Compound  System  Method  Remark  Gain in potential energy (at 49.6 fs) [eV]  Gain in potential energy (at 53.7 fs) [eV]  Gain in potential energy (at 113.8 fs) [eV]  Gain in potential energy (at 221.5 fs) [eV]  Gain in potential energy (at 310.7 fs) [eV]  Gain in potential energy (at 370.5 fs) [eV]
HfO2(-111) (monoclinic, fluorinated, 18.3 F/nm²)  one impact of a neutral 50 eV Xe atom, incident along the normal, on a line that passes 1.14 Å from F 1.0 Å above the top and 1.30 Å from Hf 0.5 Å below the top, slab at 0 K, depths below the host's highest atom, negative above it  r²SCAN molecular dynamics  one trajectory, not a mean  20.41  20.38  29.21  25.62  21.02  18.29